Calculated properties

DFT (r2SCAN) predicts that TiSnGeO6 (P-31c) has a Ti RMS displacement per axis at 298 K of 0.062 Å, a Sn RMS displacement per axis at 298 K of 0.054 Å, a Ge RMS displacement per axis at 298 K of 0.056 Å and an O RMS displacement per axis at 298 K of 0.066 Å. DFT (r2SCAN) gives ordered In2.5Ga0.5S4 (I-4) a F_vib including zero-point energy at 50 K of 30 meV per atom, a F_vib including zero-point energy at 100 K of 25 meV per atom, a F_vib including zero-point energy at 200 K of 3 meV per atom, a F_vib including zero-point energy at 298 K of -30 meV per atom, a F_vib including zero-point energy at 600 K of -172 meV per atom and a F_vib including zero-point energy at 1000 K of -421 meV per atom. r2SCAN and r2SCAN+rVV10 predicts that Sr4BiPO (I4mm) (remark: signs depend on the cell's orientation) has an electronic term of the EO tensor element r13 of 0.46 pm/V, an electronic term of the EO tensor element r33 of -0.80 pm/V and an electronic term of the EO tensor element r51 of 0.49 pm/V. DFT (r2SCAN) predicts that scheelite-type NaIO4 (I4_1/a) (at 300 K) has a median MFP of heat-carrying phonons of 5.3 nm, a κ-weighted median phonon speed of 1.9 km/s and a median relaxation time τ of the heat carriers of 2.7 ps.